Simulation summary

With DFT (PBEsol), we obtain for trigonal Co2Rh3Ru [P3m1, no. 156] a reflectance at 589 nm of 78.18 %, a refractive index at 589 nm of 2.436, an extinction coefficient at 589 nm of 5.731, a refractive index at 193 nm of 0.876 and an extinction coefficient at 193 nm of 2.095. With OFR2, we obtain for trigonal Sn2MoS2Se4 [P3m1, no. 156] (pressurized to 6 GPa) a reflectance at 589 nm of 34.69 %, a refractive index at 589 nm of 3.684, an extinction coefficient at 589 nm of 0.790, a refractive index at 193 nm of 1.670 and an extinction coefficient at 193 nm of 2.493. With DFT (PBEsol), we obtain for tetragonal SnCrTh2N2As2 [P-4m2, no. 115] a reflectance at 589 nm of 42.60 %, a refractive index at 589 nm of 3.916, an extinction coefficient at 589 nm of 1.767, a refractive index at 193 nm of 1.329 and an extinction coefficient at 193 nm of 2.317. With DFT (PBEsol), we obtain for cubic SnAuNi [F-43m, no. 216] a reflectance at 589 nm of 46.52 %, a refractive index at 589 nm of 3.208, an extinction coefficient at 589 nm of 2.507, a refractive index at 193 nm of 1.174 and an extinction coefficient at 193 nm of 1.693. With WC, we obtain for rhombohedral YCaSe2 [R-3m, no. 166] a reflectance at 589 nm of 8.135 %, a refractive index at 589 nm of 1.590, an extinction coefficient at 589 nm of 0.464, a refractive index at 193 nm of 2.012 and an extinction coefficient at 193 nm of 2.088. With HSE06+BSE, we obtain for Mg2AsN3 [Cmc21] (+3.38% shear strain between [100] and [001]) a reflectance at 589 nm of 15.12 % and a refractive index at 589 nm of 2.272. Calculations on tetragonal H4Pb2CuO4I2 [P4mm, no. 99] with LC-ωPBE yield a reflectance at 589 nm of 6.746 %, a refractive index at 589 nm of 1.702, an extinction coefficient at 589 nm of 0.000, a refractive index at 193 nm of 1.843 and an extinction coefficient at 193 nm of 0.000. Calculations on monoclinic Cu2PtPdO4 [P2/m, no. 10] (uniaxial strain ∥ [001]: -3%) with DFT (r2SCAN) (remark: doubtful) yield a reflectance at 589 nm of 67.83 %, a refractive index at 589 nm of 1.270 and an extinction coefficient at 589 nm of 3.263. With DFT (PBEsol), we obtain for trigonal BiRu2O6 [P-31m, no. 162] (under biaxial strain of +3% in the (0001) plane, other dimensions fixed) a reflectance at 589 nm of 25.24 %, a refractive index at 589 nm of 2.738, an extinction coefficient at 589 nm of 0.822, a refractive index at 193 nm of 1.958 and an extinction coefficient at 193 nm of 1.670. With DFT (r2SCAN), we obtain for Ti2Co3Ni2Al3 [P4mm] (at 8 GPa) (remark: doubtful: the cells may be in different spin or electronic states, so their differences needn't come from the stated change) a reflectance at 589 nm of 44.17 %, a refractive index at 589 nm of 3.178, an extinction coefficient at 589 nm of 2.305, a refractive index at 193 nm of 1.689 and an extinction coefficient at 193 nm of 2.191. With TASK, we obtain for tetragonal GaInSe2 [P4_2/m, no. 84] a reflectance at 589 nm of 14.76 %, a refractive index at 589 nm of 2.248, an extinction coefficient at 589 nm of 0.000, a refractive index at 193 nm of 1.674 and an extinction coefficient at 193 nm of 1.492. With DFT (r2SCAN), we obtain for trigonal NiAg2 [P-3m1, no. 164] (remark: doubtful: two programs disagree under PBEsol) a reflectance at 589 nm of 61.62 % and an extinction coefficient at 589 nm of 3.698. With DFT (PBEsol), we obtain for hexagonal NbWCd2N4 [P-6m2, no. 187] (pressurized to 7.5 GPa) a reflectance at 589 nm of 34.45 %, a refractive index at 589 nm of 3.460, an extinction coefficient at 589 nm of 1.106, a refractive index at 193 nm of 2.519 and an extinction coefficient at 193 nm of 2.509. With DFT (PBEsol), we obtain for HfV2WO10 [P4] (at 10 GPa) (remark: doubtful: two programs disagree under PBEsol) a reflectance at 589 nm of 21.92 % and an extinction coefficient at 193 nm of 1.379. With DFT (r2SCAN), we obtain for trigonal PtAgKF6 [P312, no. 149] (biaxial ε∥ = -2%, (0001) plane) a reflectance at 589 nm of 8.630 %, a refractive index at 589 nm of 1.832, an extinction coefficient at 589 nm of 0.017, a refractive index at 193 nm of 1.398 and an extinction coefficient at 193 nm of 0.878. Calculations on tetragonal PdZrGe2 [P4/nmm, no. 129] (in the unit cell of ZrCoGe2) with DFT (r2SCAN) yield a reflectance at 589 nm of 63.83 %, a refractive index at 589 nm of 2.987, an extinction coefficient at 589 nm of 4.140, a refractive index at 193 nm of 1.537 and an extinction coefficient at 193 nm of 2.221. With DFT (r2SCAN), we obtain for orthorhombic Cu3AsS4 [Pmm2, no. 25] a reflectance at 589 nm of 20.13 %, a refractive index at 589 nm of 2.038, an extinction coefficient at 589 nm of 0.989, a refractive index at 193 nm of 2.347 and an extinction coefficient at 193 nm of 1.515. Experimentally, Cu3AsS4 (enargite, Pmn21) has a refractive index of 3.089 (middle principal value). With MS-PBEl, we obtain for cubic Sn3MgC [Pm-3m, no. 221] a reflectance at 589 nm of 91.04 %, a refractive index at 589 nm of 0.745, an extinction coefficient at 589 nm of 5.498, a refractive index at 193 nm of 0.358 and an extinction coefficient at 193 nm of 1.921. With HSE06+BSE, we obtain for monoclinic Lu2Ba2O5 [C2/m, no. 12] a reflectance at 589 nm of 11.16 % and a refractive index at 589 nm of 2.003. Calculations on In3LaAs2 [P-3m1] (on the lattice of Li3LaAs2) with WC yield a reflectance at 589 nm of 72.24 %, a refractive index at 589 nm of 2.636, an extinction coefficient at 589 nm of 4.977, a refractive index at 193 nm of 0.824 and an extinction coefficient at 193 nm of 2.264. With BEEF-vdW, we obtain for orthorhombic Al3Fe5 [Cmmm, no. 65] (uniaxial strain ∥ [001]: -0.75%) (remark: doubtful) a reflectance at 589 nm of 58.49 %, a refractive index at 589 nm of 2.879, an extinction coefficient at 589 nm of 3.563, a refractive index at 193 nm of 1.881 and an extinction coefficient at 193 nm of 1.853. Calculations on Sn3S [Pmm2] with DFT (PBEsol) yield a reflectance at 589 nm of 60.91 %, a refractive index at 589 nm of 3.198, an extinction coefficient at 589 nm of 3.886, a refractive index at 193 nm of 0.867 and an extinction coefficient at 193 nm of 2.125. Calculations on B2 TiNi [Pm-3m, no. 221] (pressurized to 16 GPa) with DFT (LDA) yield a reflectance at 589 nm of 30.60 %, a refractive index at 589 nm of 2.629, an extinction coefficient at 589 nm of 1.408, a refractive index at 193 nm of 0.727 and an extinction coefficient at 193 nm of 2.262. Calculations on Ni2Al3 [I4/mmm] with DFT (PBEsol) yield a reflectance at 589 nm of 60.31 %, a refractive index at 589 nm of 2.852, an extinction coefficient at 589 nm of 3.729, a refractive index at 193 nm of 1.197 and an extinction coefficient at 193 nm of 2.393. Calculations on Sr4Zr4O11 [Amm2] with hybrid DFT (HSE06) yield a reflectance at 589 nm of 13.40 %, a refractive index at 589 nm of 2.089, an extinction coefficient at 589 nm of 0.329, a refractive index at 193 nm of 2.452 and an extinction coefficient at 193 nm of 0.872. Calculations on tetragonal Ag5F4Cl [I4/m, no. 87] with DFT (PBEsol) yield a reflectance at 589 nm of 23.67 %, a refractive index at 589 nm of 2.229, an extinction coefficient at 589 nm of 1.120, a refractive index at 193 nm of 1.622 and an extinction coefficient at 193 nm of 0.788. Calculations on tetragonal Cu2AgF4 [P-42m, no. 111] (pressurized to 1 GPa) with DFT (PBEsol) yield a reflectance at 589 nm of 4.007 %, a refractive index at 589 nm of 1.424, an extinction coefficient at 589 nm of 0.241, a refractive index at 193 nm of 1.669 and an extinction coefficient at 193 nm of 0.362. With DFT (PBEsol), we obtain for orthorhombic Mn3B [Pnma, no. 62] (in the unit cell of Mn3C) a reflectance at 589 nm of 66.34 %, a refractive index at 589 nm of 4.107, an extinction coefficient at 589 nm of 4.767, a refractive index at 193 nm of 1.083 and an extinction coefficient at 193 nm of 2.360. Calculations on rhombohedral Pd2LaIn [R-3m, no. 166] with DFT (PBEsol) yield a reflectance at 589 nm of 46.77 %, a refractive index at 589 nm of 2.117, an extinction coefficient at 589 nm of 2.489, a refractive index at 193 nm of 1.267 and an extinction coefficient at 193 nm of 1.799. Calculations on cubic PtTa [Pm-3m, no. 221] with DFT (r2SCAN) yield a reflectance at 589 nm of 82.67 % and an extinction coefficient at 589 nm of 3.527. With DFT (r2SCAN), we obtain for tetragonal Mo3Ta4 [I4/mmm, no. 139] a reflectance at 589 nm of 53.75 %, a refractive index at 589 nm of 3.399, an extinction coefficient at 589 nm of 3.169, a refractive index at 193 nm of 1.198 and an extinction coefficient at 193 nm of 3.339. With DFT (PBEsol), we obtain for orthorhombic Ga6N3P2As [Pmm2, no. 25] a reflectance at 589 nm of 30.23 %, a refractive index at 589 nm of 3.399, an extinction coefficient at 589 nm of 0.371, a refractive index at 193 nm of 2.006 and an extinction coefficient at 193 nm of 2.583.